First-principles data

tetragonal Ag3Ti2 [I4/mmm, No. 139], pressurized to 10 GPa
functional: HSEsol
calculated band gap: 0.00 eV

W3B4 [Immm]
functional: WC
calculated band gap: 0.00 eV

monoclinic Hg3CdGe2Si2P8 [C2, No. 5]
functional: TM
calculated band gap: 0.00 eV

orthorhombic VMgO3 [Cmcm, No. 63]
functional: hybrid DFT (HSE06)
largest spin moment on one atom: 1.023 μB

CdBe7S5Se3 [P3m1]
functional: DFT (r2SCAN)
volume: 16.7 Å³ per atom

monoclinic C2H12Ga2N2 [P2_1/c, No. 14]
functional: PET-MAD-S 1.6+D3(BJ) (machine-learned potential)
formation energy: -0.09 eV per atom

hexagonal CoHf6Se2 [P-62m, No. 189], +0.8% uniaxial deformation along [1-100]
functional: DFT (r2SCAN)
density of states within about 0.2 eV of the Fermi level: 0.484 states/eV per atom
energy relative to the unstrained cell: 0.560 meV/atom
uniaxial stress, positive in tension: 1.309 GPa

Ti3Pd5 [P4/mmm], at 5 GPa
functional: DFT (r2SCAN)
change in volume: -2.630 %